{"formula": "Ba2BiNbO6", "sg": "No. 123", "xc": "SevenNet-l3i5 (machine-learned potential)", "volume [Å³ per atom]": 16.4}